First-principles data

| crystal | symmetry | case | theory | remark | result |
|---|---|---|---|---|---|
| reaction SiFI* → SiI* + F* on Si-terminated ZrSi2(021) (axes c < a < b) | - | - | optB88-vdW//rev-vdW-DF2 | the same calculation in rev-vdW-DF2 missed its lab check | Ea from the adsorbed reactant 0.58 eV |
| Co | P6_3/mmc, No. 194 | uniaxial tension along [2-1-10] superimposed on a constant hydrostatic pressure of 8 GPa, other stress components relaxed, stress and strain relative to the hydrostatic state | DFT-PBEsol | - | length of the most stretched Co–Co bond at 8.4% tensile strain 2.637 Å; length of the most stretched Co–Co bond at 10% tensile strain 2.676 Å |
| reaction Cu(acac)* → Cu* + acac* on Al-terminated θ-CuAl2(001) | - | acac: acetylacetonate | rev-vdW-DF2 | the saddle has no imaginary mode on a rigid slab | Cu-O bond length in the transition state (breaking bond) 3.19 Å; net Bader charge of the adsorbate at the transition state -3.37 e; change in forward activation energy on including zero-point energy -0.02 eV |
| gas-phase reaction YH3 + NH3 → YH2(NH2) + H2 | - | - | ωB97M(2)//PBE0-D3(BJ) | not checked against measurements; the reactants first form a complex; the barrier from the reactants' complex may be much higher | one-step enthalpic barrier at 298 K, measured from the isolated reactants -75.2 kJ mol⁻¹ |
| free-standing Hf0.5Zr0.5O2 slab (parent phase: polar orthorhombic Pca21, orientation: (101), cation layers: 8) | - | c as the polar axis, Hf and Zr alternating plane by plane, 1 O removed from each face of the 37 Å² slab cell with 2 F added for each one | HSE06 on r2SCAN+rVV10 geometries | not checked against measurements; it may have no barrier to the lower form; only metastable; the k-mesh can miss a band edge | ionization potential E_vac − E_VBM at the positively polarized surface 7.41 eV; ionization potential of the negatively polarized surface 9.40 eV; χ (P⁺ surface) 3.05 eV; electron affinity of the negative polar surface 5.04 eV; computed energy gap (counting any surface states) 4.36 eV |
| Y-doped antipolar orthorhombic Pbca Hf0.5Zr0.5O2 with 6.25% Y on the cation sites and 1.56% charge-compensating O vacancies on the O sites | - | film constrained in plane to the (111) net of the polar phase, biaxially strained by -1%, own lowest-energy orientation, alloy modeled by one Hf15Zr15Y2O63 SQS | r2SCAN+rVV10 | not checked against measurements | shortest pseudocubic lattice parameter 5.013 Å; intermediate pseudocubic lattice constant 5.077 Å; longest pseudocubic lattice parameter 5.233 Å |
| perovskite SrTiO3 with 6 La for Sr and 6 Al for Ti in 8 formula units | - | one quasi-random cell, stress-free, space group Ama2, pseudocubic axes a ≤ b ≤ c | DFT (LDA) | not checked against measurements | a 3.769 Å; cell parameter along the b axis 3.781 Å; lattice parameter c 3.781 Å; V/f.u. 53.87 Å^3; mean interoctahedral B–X–B bond angle 168.7 deg; largest absolute difference between a cell angle and 90° 0.3 deg |
| SiGe (space group F-43m) doped with Bi to 1.5×10²¹ cm⁻³ (6.25% substitution of Ge) | - | chemically ordered alloy, periodic neutral impurities, r2SCAN lattice of the undoped host, spin-orbit coupling neglected | LAK on r2SCAN geometries | the same calculation in HSE06 missed its lab check; the sampled k-points may miss some valleys | electron optical effective mass 0.400 m_0; unscreened Drude plasma energy 2.25 eV |
| magnesium oxide (MgO) | - | Fe_i center, q = +2, spin state 2S = 4 | DFT-HSE06 | - | Fe self-force constant along the softest principal axis 12.5 eV/Å²; middle eigenvalue of the on-site force-constant matrix of Fe 24.0 eV/Å²; on-site spring constant k_max of iron in the direction of greatest stiffness 41.2 eV/Å² |
| bare β-Si3N4(10-10) | - | C atom (in CH3; bonded to 3 H, and to Si of the surface) of reacted AlMe2Cl (split into CH3Al (on N), CH3 (on Si) and Cl (on Si)), coverage 0.76 per nm² | r2SCAN ΔSCF on r2SCAN+rVV10 geometries | its lab check passed, but had no case like this; other products may be lower | EB(C 1s) (adsorbate-free surface E_vac = 0, calibrated to one experimental line) 290.04 eV |
| gaseous HfF2Cl2⁺ | - | doublet, cation of: dichlorodifluorohafnium | ωB97X-D3(BJ) | - | distance from the hafnium centre to a ligand fluorine atom 1.858 Å; distance from the hafnium centre to a ligand chlorine atom 2.402 Å; ∠Cl–Hf–Cl 68 deg; smallest chlorine–hafnium–fluorine angle 116 deg; ∠(Cl–Hf–F)_max 117 deg; ∠F–Hf–F 115 deg |
| wurtzite AlN with 8.33% Mg and 8.33% Hf on the cation sublattice | - | (0001)-oriented film at -2% biaxial strain, single Al40Mg4Hf4N48 special quasirandom structure | DFT-r2SCAN | not checked against measurements | static dielectric constant in the c-plane, strain-clamped 8.09; static dielectric constant parallel to c at constant strain, ε∥^S 10.23 |
| non-crystalline TiO2 with 4.1 surface OH groups per square nanometer | - | TiCl4 adsorbed on a full inhibitor layer of bis(dimethylamino)dimethylsilane (bound by SiMe2(NMe2)2 + H* → SiC4H12N* + C2H7N; 2.0 per nm²), less one molecule per cell,, in-plane cell area 1.46 nm², pressure of the gas 10 Pa | transition-state theory on r2SCAN+rVV10 | not checked against measurements; one patch of a glass that a learned potential made; with estimated vibrations | log10 θeq of the intact molecule at 250 °C, neglecting reactions -2.8 |
| gaseous TaCl2(NH2) | - | name: amidodichlorotantalum | PBE0-D3(BJ)//ωB97X-D3(BJ) | not checked against measurements; a ground state's spin is unsure | vertical IP 7.40 eV; first adiabatic ionization energy 6.86 eV; EA_vert 0.75 eV; adiabatic electron affinity 0.81 eV; anion vertical electron detachment energy (VEDE) 0.96 eV |
| the aqueous cleavage of the Si-N bond of Si(NH2)3-NHSi(CH3)3 (a cluster model of SiCN) by HF2⁻ | - | 3 further explicit waters, etchant at 1 mol/L, associative path | ωB97M-V/C-PCM//B3LYP-D4 | this method missed its lab check; the change with temperature is unreliable; probably overstates the barrier, as another protonated group would leave first; ωB97M-V's Si-N barriers are far below those from measured etch rates | log10 of the pseudo-first-order Eyring rate constant per bond in s⁻¹ at 80 °C and 1 mol/L etchant 3.2 |
| α-Al2O3 | R-3c, No. 167 | Va_Al center, M_tot = 3 μ_B at q = 0, M_tot = 2 μ_B at q = -1 | HISS | the spin is unsure; such values missed their lab check | vertical photoluminescence energy for electron capture at charge 0 5.88 eV; vertical optical ionization energy, electron to the conduction band, initial charge state -1 8.96 eV; vertical emission energy for radiative capture of a hole by the defect in charge state -1 0.49 eV; E_abs for hole photoemission to the valence band from q = 0 (vertical) 3.57 eV |
| amorphous Ta2O5 with 4.7 OH per nm² | - | reaction HfCp2Me2 → Hf(C5H5)2Me* + Me* (HfCp2Me2 = bis(cyclopentadienyl)dimethylhafnium), 1.27 nm² cell, gas at 10 Pa | transition-state theory on HSE06-D3(BJ)//r2SCAN+rVV10 | r2SCAN+rVV10 missed its lab check on sticking probabilities; one patch of a glass that a learned potential made; the slab has a lower form; with estimated vibrations | log k (base 10, k in s⁻¹) for the surface reaction from the adsorbed state at 250 °C 4.7 |
| CsCl-type RuAl(110) / C54 TiSi2(001) junction | - | bottom → top, 8:5 surface cells, max. strain 1.1%, θ = 24° between close-packed rows of successive crystals, axes a < b < c | DFT-r2SCAN | an idealized interface | interlayer spacing (between the lower RuAl and the upper TiSi2) 2.23 Å; minimum distance between Al in the bottom RuAl layer and Si in the top TiSi2 layer 2.65 Å; minimum distance between Al in the bottom RuAl layer and Ti in the top TiSi2 layer 2.58 Å; minimum distance between Ru in the bottom RuAl layer and Si in the top TiSi2 layer 2.32 Å; minimum distance between Ru in the bottom RuAl layer and Ti in the top TiSi2 layer 2.90 Å |
| intermediate structure of antiparallel bilayer ZrSe2 halfway between its AbC-AcB and AbC-BaC states | - | at 2 GPa vertical pressure, sites listed from the bottom up, capitals for anions | HSE06-D3(BJ) on r2SCAN+rVV10 geometries | not checked against measurements; sensitive to the layer spacing, which this method didn't relax | enthalpy relative to the AbC AcB stacking configuration 35.35 meV per unit cell |
| bare Cu(111) surface | - | reaction HfCp(NMe2)3 → C11H22HfN3* + H* (by C-H scission; HfCp(NMe2)3 = (cyclopentadienyl)tris(dimethylamido)hafnium) at a full inhibitor layer of acetylacetone (enol) (bound by Hacac → C5H7O2* + ½ H2; 2.7 per nm²), A = 1.48 nm² per cell | r2SCAN+rVV10 | not checked against measurements; a product has no bond to the surface, and might desorb; the inhibitors move aside, over an unknown barrier | reaction energy from the separated reactants to the adsorbed products 0.44 eV |
| amorphous SiBCN with 8% H (modelled as Si28B24N54C8H10) | - | reaction B-C + H2 → B-H + H-C of one molecule with one B-C bond, at one 1.42 Å bond picked for a low product, with the attacked B bonded to 1 N and 1 C, and the leaving C to 1 B and 2 Si at angles of 117° and 125° to the bond | r2SCAN+rVV10 | the glass is a bond-switching model; this glass's gap and easiest reactions may be those of defects | computed Γ-point band gap of the cell before the molecule is introduced 2.67 eV; computed band gap Eg of the simulation cell (Γ point, pre-reactive complex) 2.67 eV |
| reaction 3 Cu(P(CH3)3)Cp(g) + 4 Al(C2H5)3(g) → Cu3Al(s) + 3 AlCp(g) + 3 P(CH3)3(g) + 12 C2H4(g) + 6 H2(g) | - | - | ωB97M-V with measured sublimation enthalpies and rev-vdW-DF2's formation energy of the solid | this method missed its lab check | heat of reaction at 298 K (ΔH) 10.35 eV |
| reaction Ru(CH2CHCHCH2)(PhEt)* → Ru(CH2CHCHCH)(PhEt)* + H* on Ru(10-11) | - | PhEt: ethylbenzene | harmonic transition-state theory on optB88-vdW//rev-vdW-DF2 | the same calculation in rev-vdW-DF2 missed its lab check on barriers; the barrier may be far too high, as the path may not begin at the reactant's lowest pose | log10(kf/s⁻¹) at 200 °C 5.6; log10(kf/s⁻¹) at 300 °C 7.1; log10(kf/s⁻¹) at 400 °C 8.1; log10 of the reverse rate constant in s⁻¹ at 300 °C, per site at unit coverages 6.2; log10 of the fraction of gas-phase collisions with the surface that lead to reaction at 300 °C 0.0 |
| the Σ51 (117)[1-10] symmetric tilt grain boundary in fcc Rh | - | - | LAK + Landauer transport | the same calculation in r2SCAN missed its lab check | ASR (area-specific resistance) 0.391 fΩ m²; mean electron reflectance 48.4 %; specific Landauer conductance (per unit area) 1.238 ×10¹⁵ S/m² |